First-principles data

As7 Ga8 N1 (R3), neutral N on the As site (site 2 of 3), pure-element reservoirs, 32-atom supercell; DFT (LDA) (remark: doubtful: it includes the strain energy of another functional's geometry); E_f 0.1 eV
Al3 Nb5 (I4/mcm), (101) surface, film 4.5 angstroms in thickness; PET-OMAD-S (machine-learned potential); E_surf 2.1 J/m2
Co3 Si1 (I4/mcm), (101) surface, film 4.0 angstroms in thickness; DFT-HSE06; net magnetization 1.4 μ_B/atom
Cd4 Hg1 Mg1 Te6 (Cm), neutral Mg interstitial, pure-element reservoirs, 36-atom supercell; vdW-DF (remark: doubtful: it includes the strain energy of another functional's geometry); E_f 0.1 eV